{"formula": "pristine (0001) facet of Re", "case": "ordered monolayer of the amine C18H39N (R-NH2 → RNH2*, R = octadecyl), coverage 3.81 molecules nm⁻², 1 per surface cell", "xc": "rev-vdW-DF2", "no. of gauche bonds in tails [per cell]": 0, "average number of molecule–surface bonds [per molecule]": 1, "N–Re adsorption bond length (N of the molecule, Re of the surface) [angstrom]": 2.30}
{"formula": "bare WC(0001), ending in W", "case": "ordered monolayer of the amine C12H27N (R-NH2 → RNH2*, R = dodecyl), 4.55 molecules per nm², 1 per cell", "xc": "rev-vdW-DF2", "no. of gauche bonds in tails [per cell]": 0, "average number of molecule–surface bonds [per molecule]": 1, "N–W adsorption bond length (N of the molecule, W of the surface) [angstrom]": 2.33}
{"formula": "clean AlN(10-10)", "case": "ordered monolayer of the phosphonic acid C11H25O3P (R-PO(OH)2 → RPO3H* + H*, R = undecyl, H* on a surface anion), coverage 2.59 molecules nm⁻², 2 per surface cell", "xc": "rev-vdW-DF2", "remark": "protons moved, so the layer isn't quite the equation's product", "no. of gauche bonds in tails [per cell]": 0, "average number of molecule–surface bonds [per molecule]": 2, "mean bonding distance between oxygen in the molecule and aluminum in the surface [angstrom]": 1.75}
{"formula": "bare rutile GeO2(110)", "case": "ordered monolayer of the carboxylic acid C19H38O2 (R-COOH → RCOO* + H*, R = octadecyl, H* on a surface anion), coverage 4.2 molecules nm⁻², 3 per surface cell", "xc": "rev-vdW-DF2", "remark": "sensitive to the slab's thickness", "no. of gauche bonds in tails [per cell]": 0, "average number of molecule–surface bonds [per molecule]": 1.33, "mean bonding distance between oxygen in the molecule and germanium in the surface [angstrom]": 2.00}